Calculated properties

Boltzmann equation in PET-MAD, on a structure that the potential relaxed and DFT didn't predicts that IrAsTe [Pmn21, orthorhombic] (temperature: 300) has an average κ_L at 300 K (MLIP, BTE) of 25.92 W/mK, a largest principal value of the lattice thermal conductivity tensor at 300 K (machine learning interatomic potential, phonon BTE) of 30.24 W/mK, a lattice contribution to the thermal conductivity at 300 K, minimized over direction (Boltzmann equation, ML interatomic potential) of 22.13 W/mK, a max-to-min anisotropy ratio of the phonon thermal conductivity at 300 K from BTE calculations with a machine-learned force field of 1.37, a κ_L,avg (300 K, isotopically pure, BTE, MLIP) of 26.59 W/mK and a mode-averaged relative phonon linewidth ⟨Γ/ω⟩ (MLFF + BTE, 300 K) of 0.2 %.